Calculated properties

We ran HSE06 ΔSCF on r²SCAN geometries on Si on Al's site next to Y on Al's site in wurtzite AlN [P63mc] (charge -1, atom: N with 1 Si at 1.80 Å, 2 Al at 1.84 to 1.85 Å and 1 Y at 2.25 Å, 1.8 Å from the defect) (remark: such values missed their lab check) and found that its N 1s BE shift vs. pristine crystal is -1.12 eV.